| Compound | System | Method | Remark | Nuclear quadrupole coupling constant C_Q of ¹⁷O [MHz] | Electric field gradient asymmetry parameter |
|---|---|---|---|---|---|
| amorphous InGaZnO4 (cooled at 3 K/ps) | O atom (bonded to 1 In and 2 Ga; 2.52 Å from the defect) at an O vacancy holding two H (charge +2; as one H on metal and a hydroxyl; the missing O was bonded to 2 In and 1 Ga; nearest metals Ga at 1.9 Å, In at 2.0 Å, In at 2.3 Å, Ga at 3.3 Å and Zn at 3.6 Å) | r2SCAN meta-GGA | such values missed their lab check; a learned potential made the glass | 5.47 | 0.47 |